First-principles data

When CaCdTi4O8 in Amm2 is calculated with hybrid DFT (HSE06) (remark: doubtful), the computed smallest direct gap is 1.057 eV.